DFT results

compound; space group; case; method; remark; result
baddeleyite (zirconium oxide); -; scandium-for-zirconium substitution next to an yttrium-for-zirconium substitution, charge -1, spin 1/2, about C1 symmetry, nucleus: Zr with 7 O at 2.06 to 2.29 Å, 4.88 Å from the atom with the most spin; PBEsol on HSE06 geometries; this charge is never the stable one; "quadrupolar coupling constant of ⁹¹Zr -22.6 MHz; site spin magnetisation (Voronoi-cell integration) 0.000 electrons"
HfZrO4 (hafnium zirconate); Pc; carbon-for-oxygen substitution next to a strontium-for-hafnium substitution, polar orthorhombic phase, Hf and Zr in alternate (001) planes, charge -1, spin 1/2, on the O site with 2 Hf and 1 Zr at a mean 2.11 Å, about C1 symmetry, nucleus: Zr with 7 O at 2.05 to 2.30 Å, 3.55 Å from the atom with the most spin; HSE06; -; "quadrupolar coupling constant of ⁹¹Zr -29.1 MHz; quadrupolar asymmetry parameter η_Q 0.83; site spin magnetisation (Voronoi-cell integration) 0.008 electrons; spin-up minus spin-down s occupation in the atom's PAW sphere 0.001 electrons; p-orbital spin population in the atom's PAW sphere 0.001 electrons; N_d↑ − N_d↓ in the atom's PAW sphere 0.005 electrons"